Simulation summary

DFT (r2SCAN) run on Fe2Ir5Ni2, thin (001)-oriented layer, around 11 Å in thickness, indices relative to the ordered structure's axes, outermost Fe exchanged for Ru finished: net magnetic moment = 0.5 μB/atom
DFT (r2SCAN) run on TaMo3 [#129], Ta-site W (W_Ta), 1 out of 8 finished: density of states within about 0.4 eV of the Fermi level = 0.461 states/eV per atom
hybrid DFT (HSE06) run on Pb4Sn3S7 [#160] finished: calculated widest gap near the Fermi level = 0.493 eV, calculated gap between filled and empty levels = 0.493 eV
DFT (PBEsol) run on La3Bi2Se [#164], (10-10) facet, film thickness 7.8 Å finished: density of states within about 0.2 eV of the Fermi level = 0.788 states/eV per atom
hybrid DFT (HSE06) run on Fe2SiGe7As3P5 [#1] (remark: doubtful: it includes the strain energy of another functional's geometry) finished: energy of mixing from Fe2Si8As3P5 and Fe2Ge8As3P5 in the P1 structure = 7.312 meV/atom
mBEEF run on Ti5Ta3C4 [Cm], neutral Ta vacancy (site 1 of 3), 24-atom cell, from the pure elements (remark: doubtful: it includes the strain energy of another functional's geometry) finished: formation energy = 3.9 eV
DFT (r2SCAN) run on Ga3AlPSb3 [P3m1], (11-20) surface, 10.5 Å film finished: surface energy = 0.5 J/m2
DFT (r2SCAN) run on HgZn2SSe2 [Imm2] finished: hole mass (harmonic mean over directions) = 0.223 m_e
r2SCAN+SOC run on AgAl3 [#129], (110) facet, film thickness 8.1 Å finished: work function = 4.5 eV
r2SCAN+D3(BJ) run on KSnFBr2 [#11] finished: lattice constant a = 7.808 Å, lattice constant b = 4.246 Å, lattice constant c = 8.639 Å
DFT (PBEsol) run on Ir6CoGa5 [#71], (001) facet, film thickness 19.1 Å finished: mean distance to the nearest neighbour = 2.548 Å, distance between the film's outermost nuclei = 17.59 Å, shortest distance between two atoms = 2.484 Å
PET-OMat-S (machine-learned potential) run on CdZn3S3Se [#8], (010) facet, film thickness 5.9 Å finished: surface energy = 0.3 J/m2
hybrid DFT (HSE06) run on Ni5GaAs [#123] finished: calculated band gap = 0.0 eV
DFT (PBEsol) run on EuIrSn2 [#63], (010) facet, film thickness 16.5 Å finished: surface energy = 0.8 J/m2
HSEsol run on ordered PtSe1.6Te0.4 [#164] finished: density of states within about 0.4 eV of the Fermi level = 0.222 states/eV per atom
DFT (PBEsol) run on TbNi2Ge2 [I4/mmm], (100) surface, 4.0 Å film finished: surface energy = 1.5 J/m2
DFT (r2SCAN) run on Pd4Si [#125], (101) facet, film thickness 9.1 Å finished: work function = 4.7 eV
DFT (r2SCAN) run on TiIr2In [#123], (110) facet, film thickness 10.5 Å finished: work function = 4.6 eV
hybrid DFT (HSE06) run on BaCuSi2O6 [I4/mmm], neutral Si vacancy, 40-atom cell finished: calculated widest gap near the Fermi level = 2.119 eV, calculated gap between filled and empty levels = 0.425 eV, net spin moment of the cell = 0.000 μB, largest spin moment on one atom = 0.014 μB
DFT (r2SCAN) run on ZrSnO4 [#119] finished: calculated smallest direct gap = 4.210 eV
HISS run on Ta2O5 [Cmmm], Se substituting for O (site 3 of 3), 3.33% Se finished: calculated widest gap near the Fermi level = 2.964 eV, calculated gap between filled and empty levels = 2.964 eV; vs observed: undoped Ta2O5 (phase not stated): band gap = 4.0 eV (approximate)
DFT (r2SCAN) run on CoPtNi2 [#119], (100) facet, film thickness 7.2 Å finished: work function = 4.9 eV
DFT (r2SCAN) run on Ti3AgTe6 [#148] finished: density of states within about 0.2 eV of the Fermi level = 0.542 states/eV per atom
DFT (r2SCAN) run on La2Y4Sn3O2 [I4/mmm], (101) surface, 4.6 Å film finished: work function = 2.7 eV